{"formula": "BaO(100)/Th₃N₄(0001) interface", "xc": "r2SCAN+rVV10 with HSE06 band edges", "valence offset (film less substrate) [eV]": -1.40, "conduction offset (film less substrate) [eV]": -0.41}
{"formula": "PtTa on amorphous ZrO2", "xc": "r2SCAN", "remark": "a learned potential made the glass", "work function of the parted electrode [eV]": 4.297, "unrelaxed work of separation [J/m²]": 3.193}
{"formula": "WSSe monolayer (S side down) contacted by ZrSiS", "xc": "r2SCAN+rVV10", "unrelaxed work of separation [J/m²]": 0.292, "spacing [Å]": 3.299, "work function of the contact [eV]": 4.863, "change of vacuum level on adding the sheet [eV]": -0.651}
{"formula": "a-B₀.₆Ga₀.₄O₁.₅/GaP interface", "xc": "r2SCAN with hybrid band edges", "remark": "a learned potential made the glass; this method failed its lab check", "electron barrier [eV]": 1.492, "hole barrier [eV]": 3.618}
{"formula": "TiO₂(001) (anatase type) with a Pt₃Sn(111) overlayer", "xc": "r2SCAN+rVV10 with HSE06 band edges", "electron barrier [eV]": 0.54}
{"formula": "amorphous Si0.8Hf0.2O1.71N0.19 on 4H-SiC", "xc": "r2SCAN with hybrid band edges", "remark": "a learned potential made the glass; this method failed a lab check: barrier for electrons", "electron barrier [eV]": 2.058}
{"formula": "ScSb/ZnO(0001̄) metal-semiconductor junction", "xc": "r2SCAN", "interface energy [J/m²]": -3.31}
{"formula": "MgAl2S4 on PtTeSe", "xc": "r2SCAN+rVV10 with HSE06 band edges", "remark": "this method failed a lab check: barrier for holes", "hole barrier from the lower sheet into the upper [eV]": 0.347}